With MACE-MPA-0 (machine-learned potential), we obtain for RhIr3O8 [Cmmm] (shear strain of +2.25% between the [001] and [010] directions) a strain energy per atom of 1.658 meV/atom and a stress in shear of 2.134 GPa.
With EAM (force field), we obtain for TaWCo6 [P4/mmm] (-2.4% biaxial strain in the (001) plane) a strain energy per atom of 4.117 meV/atom and an average of the two in-plane principal stresses (tension taken as positive) of -2.644 GPa.
With MACE-MPA-0 (machine-learned potential), we obtain for AlB3P4 [P-43m] ([111] axis strained uniaxially by +1.5%) a strain energy per atom of 1.695 meV/atom and an axial stress under uniaxial loading (tensile positive) of 2.718 GPa.
With GGA-PBEsol, we obtain for B3 beryllium selenide ([110] axis strained uniaxially by -1%) a strain energy per atom of 0.776 meV/atom and an axial stress under uniaxial loading (tensile positive) of -1.411 GPa.